DFT results

Mg2Zn2S3Te (P3m1), at 4 GPa / PET-MAD-S 1.6 (machine-learned potential) / lowest optical phonon at the zone centre (negative if imaginary): 32.60 cm⁻¹
AuPt (P-6m2) / PET-OMAD-S (machine-learned potential) (remark: without LO-TO splitting) / top optical phonon: 140 cm-1